A selenium atom occupying an arsenic lattice site in RbNaPtAs2 [Cmcm] (on 1 of 16 sublattice sites) was studied in HSE, where its substitution energy equals 0.07 eV.
Within r²SCAN, Ni substituting for Ta in D022 TaPd3 [I4/mmm] (1 in 9) is found to have a substitution energy of 1.79 eV.